First-principles data

According to BEEF-vdW, a neutral Se vacancy (site 2 of 2) in Sc6SiAs2Se3 (C2/m) (36-atom cell) has a density of states within about 0.4 eV of the Fermi level of 0.386 states/eV per atom.
According to HSE12, a neutral Hf-site vacancy (V_Hf) (14-fold site) in Hf3InRh4 (R-3m, no. 166) (32-atom supercell) has a density of states within about 0.4 eV of the Fermi level of 0.470 states/eV per atom.
At the r2SCAN meta-GGA level, substitutional Mo on the Zr site (Mo_Zr) in Al2Ir2MnNiZr2 (P-4m2, no. 115) (1 out of 8) shows a density of states within about 0.4 eV of the Fermi level of 0.418 states/eV per atom.
According to PBEsol+D3, substitutional P on the Ge site (P_Ge) (site 1 of 5) in C3Ge5Si5Sn3 (Pm, no. 6) (1 out of 10) has a density of states within about 0.4 eV of the Fermi level of 0.144 states/eV per atom.
At the DFT (PBEsol) level, substitutional C on the B site (C_B) (site 2 of 2) in B2Co5Ni (Pmn2_1, no. 31) (1 out of 8) shows a density of states within about 0.4 eV of the Fermi level of 1.026 states/eV per atom, a spin polarisation near the Fermi level of -53.50 %, a net spin moment of the cell of 23.3 μB and a largest spin moment on one atom of 1.226 μB.
According to DFT (PBEsol), a neutral La vacancy in La2Zn4GaAl3 (P-4m2) (30-atom cell) has a density of states within about 0.4 eV of the Fermi level of 0.366 states/eV per atom.
At the DFT (PBEsol) level, Ge2PtZr2 (P4/mbm, no. 127) (remark: doubtful: the average over energy may be far from the value at the Fermi level itself, and can even change the other way) shows a density of states within about 0.4 eV of the Fermi level of 0.480 states/eV per atom.
According to TM, a neutral Ti-site vacancy (V_Ti) (8-fold site) in GeTi2 (P4/nmm, no. 129) (24-atom supercell) has a density of states within about 0.4 eV of the Fermi level of 0.916 states/eV per atom.
At the r2SCAN meta-GGA level, Al3Pt2 (P-3m1, no. 164) shows a density of states within about 0.4 eV of the Fermi level of 0.178 states/eV per atom.
According to DFT (PBEsol), a neutral Ta-on-Nb antisite (6-fold site) in Ta2Nb3C4 (C2/m) (27-atom cell) has a density of states within about 0.4 eV of the Fermi level of 0.325 states/eV per atom.
According to SOGGA, Ga3OZr5 (P6_3/mcm, no. 193) has a density of states within about 0.4 eV of the Fermi level of 0.624 states/eV per atom.
At the r2SCAN meta-GGA level, NiPdRhZr (Pmmm, no. 47) shows a density of states within about 0.4 eV of the Fermi level of 0.591 states/eV per atom, a spin polarisation near the Fermi level of -38.04 % and a largest spin moment on one atom of 0.413 μB.
According to N12, Cu5NiPt (P1, no. 1) has a density of states within about 0.4 eV of the Fermi level of 0.474 states/eV per atom.
According to DFT (PBEsol), Ni2HfGe2 (I4/mmm) has a density of states within about 0.4 eV of the Fermi level of 0.606 states/eV per atom.
According to optB88-vdW, a neutral Se-site vacancy (V_Se) (site 1 of 3) in Pt3S2Se3Te (P3m1, no. 156) (36-atom supercell) has a density of states within about 0.4 eV of the Fermi level of 0.269 states/eV per atom.
At the HSE06 hybrid DFT level, substitutional Re on the Ti site (Re_Ti) in cubic Laves phase Co2Ti (with 25% rhenium) shows a density of states within about 0.4 eV of the Fermi level of 0.390 states/eV per atom, a spin polarisation near the Fermi level of 12.85 %, a net spin moment of the cell of 11.86 μB and a largest spin moment on one atom of 1.876 μB.
According to r2SCAN+SOC, substitutional vanadium on the Mo site in β-Mn-type Al2CMo3 (1 out of 12) has a density of states within about 0.4 eV of the Fermi level of 0.609 states/eV per atom.
At the r2SCAN meta-GGA level, substitutional Zn on the Al site (Zn_Al) (next to 6 Al, 2 Co, 2 Ir and 4 Ni) in Al6CoIrNi4 (Fmm2, no. 42) (1 out of 12) shows a density of states within about 0.4 eV of the Fermi level of 0.461 states/eV per atom.
At the DFT-LDA level, Al3NiRhRu (P4mm, no. 99) shows a density of states within about 0.4 eV of the Fermi level of 0.314 states/eV per atom.
At the DFT (PBEsol) level, AgCu4Sn (F-43m) shows a density of states within about 0.4 eV of the Fermi level of 0.366 states/eV per atom.
At the optB88-vdW level, a neutral N-site vacancy (V_N) in NSSc2 (P6_3/mmc, no. 194) (32-atom supercell) shows a density of states within about 0.4 eV of the Fermi level of 0.417 states/eV per atom.
According to DFT (PBEsol), Ba3In5 (P63/mmc) has a density of states within about 0.4 eV of the Fermi level of 0.559 states/eV per atom.
At the HSE06 hybrid DFT level, a neutral Zn-site vacancy (V_Zn) (6-fold site) in Ga3Sr3Zn8 (P-1, no. 2) (28-atom supercell) shows a density of states within about 0.4 eV of the Fermi level of 0.358 states/eV per atom.
At the r2SCAN+rVV10 level, Al2CuMo (Cmmm, no. 65) shows a density of states within about 0.4 eV of the Fermi level of 0.363 states/eV per atom.
According to HSE06 hybrid DFT, N substituting for C (site 2 of 2) in Ti4GaC3 (P63/mmc) (16.7% N) has a density of states within about 0.4 eV of the Fermi level of 0.242 states/eV per atom.
According to rev-vdW-DF2, a neutral Ta-on-Mo antisite defect (Ta_Mo) (site 2 of 2) in ordered TaMoS3.5Te0.5 (P3m1, no. 156) (36-atom supercell) has a density of states within about 0.4 eV of the Fermi level of 0.486 states/eV per atom.
At the mBEEF level, Pt2Si (P31m, no. 157) shows a density of states within about 0.4 eV of the Fermi level of 0.185 states/eV per atom.
At the HSE12+SOC level, ordered Ta0.75Nb0.25Mo (Im-3m, no. 229) shows a density of states within about 0.4 eV of the Fermi level of 0.599 states/eV per atom and an energy of mixing from Ta3Mo5 and Ta3Nb5 in the Im-3m structure of -46.14 meV/atom.
According to r2SCAN+SOC, Br5ClCs2W (I4mm, no. 107) has a density of states within about 0.4 eV of the Fermi level of 0.675 states/eV per atom.
According to DFT (PBEsol), BaIr2Sn2 (Cmme, no. 67) has a density of states within about 0.4 eV of the Fermi level of 0.585 states/eV per atom.
According to r2SCAN meta-GGA, substitutional W on the Pd site (W_Pd) in PdTa (P4/nmm, no. 129) (with 12.5% tungsten) has a density of states within about 0.4 eV of the Fermi level of 0.607 states/eV per atom.
At the r2SCAN meta-GGA level, a neutral Pt vacancy in PtPd3In4 (R-3m) (32-atom cell) shows a density of states within about 0.4 eV of the Fermi level of 0.357 states/eV per atom.